DFT results

* ZnGeF6 (R-3): r²SCAN first-neighbor distance r(Ge–F) 1.80 Å, first-neighbor distance r(Zn–F) 2.02 Å
* Mg4GeSi (R-3m): r²SCAN specific heat at constant volume at 298 K 0.688 J/(g K)
* CdHgSe2 (Cm): r2SCAN+SOC (remark: The undoped crystal's own electrons and holes change the coefficient by 10 μV/K or more up to 10¹⁹ per cm³ at 300 K, up to 10¹⁹ at 600 K and up to 10²⁰ at 900 K, and the second set's often at heavier doping and lower temperature too. Those values, of which some even have their sign reversed, hang on the gap, and on giving electrons and holes the same relaxation time. r2SCAN usually makes a gap too narrow. HSE06 gives these bands a gap of 0.54 eV) ratio of electrical conductivity to relaxation time at 300 K without doping 0.17 ×10¹⁸ per Ω m s, ratio of electrical conductivity to relaxation time at 600 K without doping 0.79 ×10¹⁸ per Ω m s, ratio of electrical conductivity to relaxation time at 900 K without doping 1.7 ×10¹⁸ per Ω m s
* MnPtSe4 (C2/m): r2SCAN+rVV10 Mn-projected ⟨ωph⟩ 209 cm⁻¹, Pt-projected ⟨ωph⟩ 137 cm⁻¹, Se-projected ⟨ωph⟩ 157 cm⁻¹